Li6NBr3 (I4/m, #87) by GGA-PBEsol -> calculated smallest valence-to-conduction band gap at the same k-point 2.261 eV
HgZnSe2 (P3m1, #156) by HSE -> calculated smallest valence-to-conduction band gap at the same k-point 0.621 eV
Cu4TiS4 (I-42m, #121), -4.5% biaxial strain in the (001) plane, other dimensions held by GGA-PBE -> calculated smallest valence-to-conduction band gap at the same k-point 1.780 eV
CaPbZrTiO6 (P4mm) by r²SCAN -> calculated smallest valence-to-conduction band gap at the same k-point 3.073 eV
Al4SbAs3 (P-43m, #215), +2.25% biaxial strain in the (001) plane, other dimensions held by GGA-PBE -> calculated smallest valence-to-conduction band gap at the same k-point 0.604 eV
ScAlN2 (R-3m, #166) by GLLB-SC -> calculated smallest valence-to-conduction band gap at the same k-point 3.996 eV
CsCu2I3 (Cmcm) by HSE -> calculated smallest valence-to-conduction band gap at the same k-point 3.270 eV
gamma-silicon nitride, at 15 GPa by GFN1-xTB (tight binding) -> calculated smallest valence-to-conduction band gap at the same k-point 4.788 eV [observed: Si3N4 (γ, spinel, Fd-3m) at ambient pressure: band gap 5.05 eV (direct)]
ZrSi5C6 (P3m1, #156), on the lattice of TiSi5C6 by HSE -> calculated smallest valence-to-conduction band gap at the same k-point 1.257 eV
Al2AsSb (Pmn21), -4.5% uniaxial strain along [010] by HSE -> calculated smallest valence-to-conduction band gap at the same k-point 1.510 eV
Zr3Si3N8 (R-3m, #166) by HSE06@PBE -> calculated smallest valence-to-conduction band gap at the same k-point 2.905 eV
GeS2 (germanium disulfide) (P42/nmc, #137) by GW (G0W0 from PBE) -> calculated smallest valence-to-conduction band gap at the same k-point 2.395 eV
Zn4Se3S (P-43m, #215) by PBEsol0 -> calculated smallest valence-to-conduction band gap at the same k-point 3.141 eV
Zr2SSe3, 2D form by r²SCAN -> calculated smallest valence-to-conduction band gap at the same k-point 1.296 eV
MgCdHF3 (Cmcm, #63), +1.5% biaxial strain in the (001) plane, other dimensions held by GLLB-SC -> calculated smallest valence-to-conduction band gap at the same k-point 7.259 eV
Zn2HfGeO6 (R3, #146), at 4 GPa by r²SCAN -> calculated smallest valence-to-conduction band gap at the same k-point 3.923 eV